First-principles data

According to hybrid DFT (HSE06), Fe$_3$B$_2$(1 0 1) surface (space group P4/mbm) (slab thickness = 7.5 Å) has a net magnetic moment of 1.54 μB/atom. At the MS-B86bl level, Mg$_4$In$_3$Ga$_2$(1 1 0) surface (space group C2/m) (slab thickness = 8.0 Å) (remark: doubtful: the cells may differ in a second way, such as a distortion that only some of them made, so their differences needn't come from the stated change) shows a work function of 3.89 eV. At the r²SCAN-L level, a neutral Pt vacancy (11-fold site) in Pt5SnP (space group P4/mmm) (28-atom cell) shows a density of states within about 0.4 eV of the Fermi level of 0.369 states/eV per atom. At the DFT (r2SCAN) level, a neutral vacant Zn site (Va$_{Zn}$) (next to 14 Zn) in HfAgZn$_{14}$ (space group Amm2) (relative to the pure elements, supercell of 32 atoms) shows a formation energy of 0.12 eV. At the DFT (PBEsol) level, a neutral Cu-on-Ta antisite in TaCu4Zn5 (space group P4/mmm) (40-atom cell) shows a density of states within about 0.4 eV of the Fermi level of 0.310 states/eV per atom. According to HSE12s+SOC, HfBi$_2$ (space group P4/nmm) has a volume of 26.8 Å³/atom. According to SevenNet-l3i5 (machine-learned potential), RuIr$_5$Ga$_4$ (space group P4/mmm) has a bulk modulus of 254 GPa. At the revPBE0+SOC level, a Ge atom occupying a Sn lattice site (Ge_Sn) in SnHgCu2SSe3 (space group Cm) (1 in 4) shows a computed widest gap near the Fermi level of 1.144 eV and a computed gap between filled and empty levels of 1.144 eV. According to r²SCANh, RbCrSe$_2$ (space group R3m) has a net magnetic moment of 0.75 μB/atom. According to hybrid DFT (HSE06), YAuSi(11-20) surface (space group P6$_3$mc) (slab thickness = 6.4 Å) (remark: doubtful) has a density of states within about 0.2 eV of the Fermi level of 0.250 states/eV per atom. According to SCAN+rVV10, Au$_3$Cu$_2$Ge(1 1 0) surface (space group P4/mmm) (slab thickness = 8.8 Å) (remark: doubtful: it includes the strain energy of another functional's geometry) has a surface energy of 1.14 J/m2. At the DFT (PBEsol) level, a neutral Ni vacancy in K2NiBr5 (space group I4mm) (32-atom cell) shows a mean outward shift of the defect site's first shell of neighbours of -0.223 Å and a largest shift of a host atom of 2.240 Å. According to hybrid DFT (HSE06), a neutral vacant Se site (Va$_{Se}$) (site 3 of 5) in MgZn$_5$SSe$_5$ (space group Pm) (relative to the pure elements, supercell of 24 atoms) has a formation energy of 4.04 eV. At the DFT (PBEsol) level, In4K3RbSb4H4 (space group R3m) shows a computed band gap of 0.86 eV. At the PBEsol+DMFT level, Mo substituting for Ta (Mo$_{Ta}$) in A15 Ta$_3$Au (1 in every 24 substituted) shows a largest lasting moment of a d shell in the paramagnet of 0.219 μB and a largest instantaneous moment of a d shell of 1.756 μB. According to rMS-RPBEl, Si4CGe3 (space group P-4m2) has a density of states within about 0.4 eV of the Fermi level of 0.067 states/eV per atom. At the HSE06+D3 level, a sheet of ScPoBr (space group Pmmn) (1 layer) shows a computed band gap of 0.94 eV. According to r²SCAN+D3(BJ)-ATM, RbCaF$_3$ (space group P4/mbm) has a formation energy of -3.76 eV/atom. At the PET-OMat-S (machine-learned potential) level, TiAuCu$_2$ (space group Fm-3m) shows a volume of 14.2 Å³/atom. According to DFT (r2SCAN), Ca substituting for Ba (Ca$_{Ba}$) (site 2 of 2) in Ba$_3$FeSn$_2$O$_9$ (space group P-3m1) (1 in every 9 substituted) has a density of states within about 0.4 eV of the Fermi level of 0.098 states/eV per atom, a spin polarisation near the Fermi level of 93.48 %, a net spin moment of the cell of 12 μB and a largest spin moment on one atom of 3.445 μB. According to rev-vdW-DF2, AlIn$_2$Se$_3$ (space group P1) has a computed smallest direct gap of 0.694 eV. According to hybrid DFT (HSE06), V$_3$WAl$_2$C$_2$(11-20) surface (space group P3m1) (slab thickness = 4.4 Å) (remark: doubtful: it includes the strain energy of another functional's geometry) has a surface energy of 2.73 J/m2. According to B1WC, CsKNa$_2$TeSe (space group Pm) has a computed band gap of 2.73 eV. At the hybrid DFT (HSE06) level, a thin film exposing the (001) face of Pb$_2$RuBiO$_6$ (roughly 8 angstroms thick, using the ordered phase's crystallographic axes, outermost lead atoms replaced by barium) shows an electron affinity of 1.60 eV. According to MACE-MPA-0 (machine-learned potential), a neutral vacant vanadium site (Va$_{V}$) (next to 5 Al, 4 Co and 5 V) in V$_2$CoAl (space group I4/mmm) (relative to the pure elements, supercell of 32 atoms) has a formation energy of 2.66 eV. According to hybrid DFT (HSE06), Mg$_2$Si(0 0 1) surface (space group Pnma) (slab thickness = 4.0 Å) has an electron affinity of 2.84 eV. At the DFT (PBEsol) level, a neutral C antisite on the Si site (C$_{Si}$) (site 2 of 2) in NbSi$_4$C$_5$ (space group I-4m2) (relative to the pure elements, supercell of 50 atoms) shows a formation energy of 3.23 eV. According to r²SCAN-L, TaCu$_2$Al (space group P4mm) has a computed band gap of 0.00 eV. According to HSE12s, Ta$_8$Pt (space group Fmmm) has a density of states within about 0.4 eV of the Fermi level of 0.722 states/eV per atom. At the DFT (PBEsol) level, Pb substituting for Ti in Ba2TiNbO6 (space group Fm-3m) (1 in 4) shows a density of states within about 0.4 eV of the Fermi level of 0.122 states/eV per atom. At the AM05 level, La$_2$Ni$_3$Zn$_5$ (space group P-4m2) shows a density of states within about 0.4 eV of the Fermi level of 0.689 states/eV per atom. At the hybrid DFT (HSE06) level, Cr substituting for Mn (Cr$_{Mn}$) in a sheet of VMn$_3$Te$_8$ (1 in every 9 substituted) (remark: doubtful) shows a net spin moment of the cell of 32.05 μB.